Simulation summary

RPBE gives Zr4TiN5 (R-3m) (-0.5% biaxial strain in the (0001) plane) a density of states within about 0.2 eV of the Fermi energy of 0.343 states/eV per atom.